MgCdSi2P4 (I-4), B substituting for Si (site 1 of 2), 1 in 8 | GGA-PBEsol | ΔE_sub 1.50 eV
CsCrSe2 (R-3m), Cl substituting for Se, 1 in 14 | PET-OMat-S (machine-learned potential) | ΔE_sub -0.68 eV
CuIrGeS4 (Imma), germanium-site aluminum, 1 in every 4 substituted | r2SCAN+rVV10 | ΔE_sub -1.54 eV
AgCuNiSn (Ama2), copper-site gold, 1 in every 8 substituted | r2SCAN-L (remark: doubtful: it includes the strain energy of another functional's geometry) | ΔE_sub 0.08 eV
ordered Mg0.5Zn0.5Ag (Fm-3m), magnesium-site lithium, 1 in every 8 substituted | PET-MAD-S 1.6 (machine-learned potential) | ΔE_sub -0.11 eV
YSc3Cu4 (P4/mmm), Hf substituting for Sc (site 1 of 3), 1 in 12 | TM (remark: doubtful: it includes the strain energy of another functional's geometry) | ΔE_sub 0.32 eV
skutterudite iridium triphosphide, phosphorus-site tin, 1 in every 24 substituted | HSE | ΔE_sub 2.36 eV
Ga5Al3P5As3 (P1), aluminum-site zinc (next to 1 As, 1 Ga and 2 P), 1 in every 6 substituted | DFT-LDA (remark: doubtful: it includes the strain energy of another functional's geometry) | ΔE_sub 1.08 eV
In3Ga5Se5S3 (P3m1), selenium-site phosphorus (site 5 of 5), 1 in every 15 substituted | BEEF-vdW (remark: doubtful: it includes the strain energy of another functional's geometry) | ΔE_sub 1.91 eV
Ta2Ge (Pnma), Al substituting for Ge, 1 in 8 | PET-OMat-S (machine-learned potential) | ΔE_sub 0.42 eV
rock-salt cadmium sulphide, cadmium-site strontium, 1 in every 16 substituted | GGA-PBEsol | ΔE_sub -3.09 eV
Ag2TlAlS4 (I-4), Ge substituting for Al, 1 in 4 | DFT-LDA (remark: doubtful: it includes the strain energy of another functional's geometry) | ΔE_sub 2.60 eV